First-principles data

transition-state theory on rev-vdW-DF2//r²SCAN+rVV10 gives the reaction C5H13O3Si* + H* → C5H14O3Si at a full inhibitor layer of trimethoxy(propyl)silane (bound by Si(nPr)(OMe)3 + H* → SiC5H13O2* + CH4O; 2.0 per nm²) on amorphous WO3 with 4.1 OH/nm² (model of the native oxide on W) (simulation cell cross-section 1.46 nm²) (remark: r2SCAN+rVV10 missed its lab check on layers' densities and losses; one patch of a glass that a learned potential made; the reference surface relaxed to a lower form) an Arrhenius Ea,fwd at 250 °C of 1.71 eV, a common logarithm of the forward-reaction rate coefficient in s⁻¹ at 250 °C of -3.7 and a common logarithm of the rate coefficient for the reverse process (per second) at 250 °C of 2.4.
transition-state theory on rev-vdW-DF2//r²SCAN+rVV10 gives the reaction C2H6ClSi* → CH3* + CH3ClSi* at a full inhibitor layer of dichlorodimethylsilane (bound by SiMe2Cl2 → SiC2H6Cl* + Cl*; 1.7 per nm²) on clean TiN(100) (simulation cell cross-section 1.78 nm²) (remark: r2SCAN+rVV10 missed its lab check on layers' densities and losses; with estimated vibrations) an Arrhenius Ea,fwd at 250 °C of 1.71 eV, a common logarithm of the forward-reaction rate coefficient in s⁻¹ at 250 °C of -3.3 and a log10 of the forward rate per site in s⁻¹ at 250 °C, ignoring the reverse reaction of -3.3.
transition-state theory on rev-vdW-DF2//r²SCAN+rVV10 predicts that the reaction C5H14NSi* → CH2* + C4H12NSi* at a full inhibitor layer of (dimethylamino)trimethylsilane (bound by SiMe3(NMe2) → SiC5H14N* + ½ H2; 2.0 per nm²) on bare (111) face of rhodium (simulation cell cross-section 0.99 nm²) (remark: r2SCAN+rVV10 missed its lab check on layers' densities and losses; its electronic state is in doubt; r2SCAN+rVV10's magnetism here may be an artefact; with estimated vibrations) has an Arrhenius Ea,fwd at 250 °C of 0.20 eV, a common logarithm of the forward-reaction rate coefficient in s⁻¹ at 250 °C of 11.0 and a log10 of the forward rate per site in s⁻¹ at 250 °C, ignoring the reverse reaction of 11.0.
transition-state theory on rev-vdW-DF2//r²SCAN+rVV10 gives the reaction C4H9S* → C4H8S + H* at a full inhibitor layer of diethyl sulfide (bound by Et2S → C4H9S* + ½ H2; 2.7 per nm²) on bare (111) face of copper (simulation cell cross-section 1.48 nm²) (remark: r2SCAN+rVV10 missed its lab check on layers' densities and losses) an Arrhenius Ea,fwd at 250 °C of 1.05 eV, a common logarithm of the forward-reaction rate coefficient in s⁻¹ at 250 °C of 3.3, a common logarithm of the rate coefficient for the reverse process (per second) at 250 °C of 6.3, a kB T² d ln k_des/dT for the gaseous product at 250 °C of 0.63 eV and a log10 of the desorption rate constant of the gaseous product in s⁻¹ at 250 °C of 10.9.
transition-state theory on r²SCAN+rVV10 gives the reaction C6H12BO3* + H* → C6H13BO3 at a full inhibitor layer of pinacolborane (bound by HBpin + H* → BC6H12O2* + H2; 2.7 per nm²) on non-crystalline Al2O3 with 7.2 surface OH groups per square nanometer (simulation cell cross-section 1.11 nm²) (remark: this method missed its lab check on layers' densities and losses; one patch of a glass that a learned potential made; the slab has a lower form) an Arrhenius Ea,fwd at 250 °C of 0.61 eV, a log10(A/s⁻¹) for the forward reaction at 250 °C of 13.1, a common logarithm of the forward-reaction rate coefficient in s⁻¹ at 250 °C of 7.2, a common logarithm of the rate coefficient for the reverse process (per second) at 250 °C of 12.2, a kB T² d ln k_des/dT for the gaseous product at 250 °C of 0.82 eV and a lg(A/s⁻¹), desorption of the gaseous product, T = 250 °C of 18.1.
transition-state theory on r²SCAN+rVV10 gives the reaction C4H12NSi* → CH3* + C3H9NSi* at a full inhibitor layer of bis(dimethylamino)dimethylsilane (bound by SiMe2(NMe2)2 → SiC4H12N* + C2H6N*; 1.3 per nm²) on distorted cubic TaN(100), bare (simulation cell cross-section 1.54 nm²) (remark: this method missed its lab check on layers' densities and losses; a structure isn't fully relaxed; its electronic state is in doubt; the ideal slab's distortion is peculiar to this cell; with estimated vibrations) an Arrhenius Ea,fwd at 250 °C of 1.52 eV, a log10(A/s⁻¹) for the forward reaction at 250 °C of 12.8, a common logarithm of the forward-reaction rate coefficient in s⁻¹ at 250 °C of -1.8 and a log10 of the forward rate per site in s⁻¹ at 250 °C, ignoring the reverse reaction of -1.8.
transition-state theory on r²SCAN+rVV10 predicts that the reaction C6H6N* + H* → aniline at a full inhibitor layer of aniline (bound by aniline + OH* → C6H6N* + H2O; 3.3 per nm²) on hydroxylated hexagonal La2O3(0001), with 10.0 OH per nm² (1.20 nm² cell) (remark: this method missed its lab check on layers' densities and losses; the slab has a lower form; the surface has many forms, and lower ones may exist) has an Arrhenius Ea,fwd at 250 °C of 0.67 eV, a log10(A/s⁻¹) for the forward reaction at 250 °C of 13.3, a common logarithm of the forward-reaction rate coefficient in s⁻¹ at 250 °C of 6.8 and a common logarithm of the rate coefficient for the reverse process (per second) at 250 °C of 11.4.
transition-state theory on optB88-vdW//r²SCAN+rVV10 gives the reaction C2H5O* → C2H5* + O* at a full inhibitor layer of ethanol (bound by EtOH → C2H5O* + ½ H2; 5.9 per nm²) on bare (110) face of molybdenum (simulation cell cross-section 1.54 nm²) (remark: r2SCAN+rVV10 missed its lab check on layers' densities and losses; the reference surface relaxed to a lower form; the top and products are at different molecules of the layer; with estimated vibrations) an Arrhenius Ea,fwd at 250 °C of 0.76 eV, a common logarithm of the forward-reaction rate coefficient in s⁻¹ at 250 °C of 6.2 and a log10 of the forward rate per site in s⁻¹ at 250 °C, ignoring the reverse reaction of 6.2.
transition-state theory on rev-vdW-DF2//r²SCAN+rVV10 predicts that the reaction C4H11OSi* → CH2* + C3H9OSi* at a full inhibitor layer of methoxytrimethylsilane (bound by SiMe3(OMe) → SiC4H11O* + ½ H2; 2.5 per nm²) on bare (0001) face of ruthenium (simulation cell cross-section 1.57 nm²) (remark: r2SCAN+rVV10 missed its lab check on layers' densities and losses; an unconfirmed saddle; some of the layer's molecules broke further as it was packed; with estimated vibrations) has an Arrhenius Ea,fwd at 250 °C of 0.22 eV, a common logarithm of the forward-reaction rate coefficient in s⁻¹ at 250 °C of 11.4 and a log10 of the forward rate per site in s⁻¹ at 250 °C, ignoring the reverse reaction of 11.4.
transition-state theory on HSE06-D3(BJ)//r²SCAN+rVV10 gives the reaction C2H5O* → C2H4O + H* at a full inhibitor layer of ethanol (bound by EtOH + OH* → C2H5O* + H2O; 5.7 per nm²) on w-CoO(0001) with a bridging OH density of 5.7 × 10¹⁴ cm⁻² (Co native oxide model) (simulation cell cross-section 1.40 nm²) (remark: r2SCAN+rVV10 missed its lab check on layers' densities and losses; an unconfirmed saddle; the saddle may be that of another motion; with estimated vibrations) an Arrhenius Ea,fwd at 250 °C of 1.30 eV, a common logarithm of the forward-reaction rate coefficient in s⁻¹ at 250 °C of 0.9 and a common logarithm of the rate coefficient for the reverse process (per second) at 250 °C of 11.1.